Computed values

Task: estimate the DFT (LDA) result for an Au-on-Mg substitution in orthorhombic CdMg₂S₂Se (space group Cmc2₁) (1 in 12) (remark: doubtful: it includes the strain energy of another functional's geometry).
Answer: substitution energy 4.08 eV

Task: estimate the PET-MAD-S 1.6 (machine-learned potential) result for a C-on-S substitution in rhombohedral Y₈BTe₄S₃ (space group R-3m) (1 in 6).
Answer: substitution energy 3.09 eV

Task: estimate the hybrid DFT (HSE06) result for Ta substituting for V in MoVSe2Te2 (space group P3m1) (1 in 4) (remark: doubtful: it includes the strain energy of another functional's geometry).
Answer: substitution energy -0.37 eV

Q: What does DFT (r2SCAN) give for a Hf-on-Sb substitution (3-fold site) in stibnite (antimony trisulfide) (1 in 16) (remark: doubtful: it includes the strain energy of another functional's geometry)?
A: The substitution energy is -2.69 eV.

Q: What does OFR2 give for a Ge-on-Ir substitution (site 1 of 2) in orthorhombic IrTa (space group Pmma) (1 in 12)?
A: The substitution energy is 1.16 eV.

Task: estimate the DFT-PBEsol result for a Ba-on-Sr substitution (9-fold site) in orthorhombic Zn₂MgSr₅ (space group Fmmm) (1 in 20).
Answer: substitution energy 0.07 eV

Q: What does LAK give for a Ge-on-Al substitution (site 3 of 3) in monoclinic AlScN₂ (space group C2/m) (1 in 8) (remark: doubtful: it includes the strain energy of another functional's geometry)?
A: The substitution energy is 4.29 eV.

Q: What does MACE-MPA-0 (machine-learned potential) give for a Cd-on-In substitution (site 2 of 2) in rhombohedral GaInSb₂ (space group R3m) (1 in 8)?
A: The substitution energy is 0.17 eV.

Q: What does DFT-PBEsol give for a Sn-on-Al substitution (4-fold site) in orthorhombic AlSr (space group Cmcm) (1 in 16)?
A: The substitution energy is -0.81 eV.

Task: estimate the r2SCAN+rVV10 result for a Cu-on-Zn substitution (site 6 of 8) in monoclinic Zn₈S₃Te₅ (space group Pm) (1 in 16).
Answer: substitution energy 1.11 eV

Q: What does r2SCAN+SOC give for an Al-on-Sn substitution in tetragonal Hg₃SnSe₄ (space group I-42m) (1 in 4) (remark: doubtful: it includes the strain energy of another functional's geometry)?
A: The substitution energy is -1.23 eV.

Q: What does r2SCAN+rVV10 give for a Ge-on-Ga substitution (site 4 of 7) in orthorhombic Ga₇P₃As₄ (space group Imm2) (1 in 14)?
A: The substitution energy is 1.82 eV.

Task: estimate the hybrid DFT (HSE06) result for an O-on-C substitution (site 1 of 2) in rhombohedral V₂Ti₅C₃ (space group R-3m) (1 in 12) (remark: doubtful: it includes the strain energy of another functional's geometry).
Answer: substitution energy -4.50 eV

Q: What does DFT (r2SCAN) give for a Ti-on-Mn substitution in rhombohedral NiMnF₆ (space group R-3) (1 in 4) (remark: doubtful)?
A: The substitution energy is -4.91 eV.

Q: What does optB88-vdW give for an In-on-Au substitution in rhombohedral Sn₄AuNi₂ (space group R-3m) (1 in 4) (remark: doubtful: it includes the strain energy of another functional's geometry)?
A: The substitution energy is 0.46 eV.

Q: What does OFR2 give for a P-on-As substitution (site 3 of 4) in monoclinic PdCoAs₆ (space group C2/m) (1 in 24) (remark: doubtful: it includes the strain energy of another functional's geometry)?
A: The substitution energy is -0.03 eV.

Task: estimate the r2SCAN+rVV10 result for a N-on-O substitution (4-fold site) in tetragonal Zr₃SiO₈ (space group I-42m) (1 in 32).
Answer: substitution energy 5.33 eV

Task: estimate the MS-PBEl result for Pd substituting for Pt in Ru2PtCuAl2 (space group P4/mmm) (1 in 4).
Answer: substitution energy 0.16 eV

Task: estimate the r2SCAN+D3(BJ) result for a Cl-on-O substitution (4-fold site) in orthorhombic VBiMg₂O₆ (space group Cmcm) (1 in 24).
Answer: substitution energy 3.49 eV

Q: What does DFT (r2SCAN) give for Li substituting for Hg in Cu2HgSnS4 (space group I-42m) (1 in 4) (remark: doubtful)?
A: The substitution energy is -2.16 eV.

Task: estimate the DFT (LDA) result for a Si-on-In substitution (site 2 of 2) in trigonal InKBr₃ (space group P-3) (1 in 8) (remark: doubtful: it includes the strain energy of another functional's geometry).
Answer: substitution energy 2.01 eV

Q: What does DFT-PBEsol give for a Re-on-Hf substitution in cotunnite hafnium oxide (space group Pnma) (1 in 8)?
A: The substitution energy is 8.46 eV.

Q: What does hybrid DFT (HSE06) give for a Ti-on-Ca substitution (site 1 of 3) in monoclinic Ca₆Si₂O (space group P2₁/c) (1 in 24)?
A: The substitution energy is 1.21 eV.

Task: estimate the DFT-PBEsol result for a P-on-N substitution (site 4 of 5) in rhombohedral AlGaSc₃N₅ (space group R3m) (1 in 20).
Answer: substitution energy 3.61 eV

Q: What does DFT (r2SCAN) give for S substituting for O (site 3 of 3) in WO3 (space group P212121) (1 in 24)?
A: The substitution energy is 3.68 eV.

Q: What does DFT-PBEsol give for a Ge-on-P substitution (next to 3 B and 1 Ga) in trigonal GaB₂P₂Sb (space group P3m1) (1 in 8)?
A: The substitution energy is 0.17 eV.

Q: What does DFT (r2SCAN) give for a Lu-on-Ti substitution in tetragonal lead titanate (space group P4mm) (1 in 8)?
A: The substitution energy is 1.55 eV.

Task: estimate the MACE-MPA-0+D3(BJ) (machine-learned potential) result for a Cr-on-Ga substitution in rock-salt gallium nitride (space group Fm-3m) (1 in 27).
Answer: substitution energy -0.41 eV

Q: What does SCAN+rVV10 give for an In-on-Cr substitution in rhombohedral CrMgF₆ (space group R-3) (1 in 4) (remark: doubtful: it includes the strain energy of another functional's geometry)?
A: The substitution energy is 2.85 eV.

Q: What does DFT-PBEsol give for an O-on-C substitution (next to 3 Hf and 3 Zr) in rhombohedral ZrHf₃C₂N₂ (space group R3m) (1 in 8)?
A: The substitution energy is -3.17 eV.

Q: What does r2SCAN+SOC give for Sn substituting for In (site 2 of 2) in Y3Sc2In2N7 (space group Imm2) (1 in 4) (remark: doubtful: it includes the strain energy of another functional's geometry)?
A: The substitution energy is 0.75 eV.

Q: What does OFR2 give for a Pd-on-Rh substitution in tetragonal Al₄Ni₃Rh (space group P4/mmm) (1 in 4) (remark: doubtful: it includes the strain energy of another functional's geometry)?
A: The substitution energy is 0.55 eV.